According to DFT-r2SCAN, Sn3 Zr1 (Cmcm) has a reflectivity for light of wavelength 450 nm of 59 %, a reflectivity for light of wavelength 550 nm of 61 %, a reflectivity for light of wavelength 633 nm of 62 % and a reflectivity for light of wavelength 650 nm of 62 %.
At the DFT-r2SCAN level, Ca1 Co6 P4 (P-6m2) shows a largest local spin moment inside an integration sphere of 0.64 μB.
According to DFT-r2SCAN, Pd2 Rb1 S3 (R-3m) has a r²SCAN energy gap without spin-orbit interaction of 1.19 eV.
According to r²SCAN+U+rVV10, Au1 Fe1 I5 K1 (C2/c) has a hull distance of 88 meV per atom, a crystal density of 4.81 g cm⁻³ and a DFT+SOC formation energy of -0.510 eV/atom.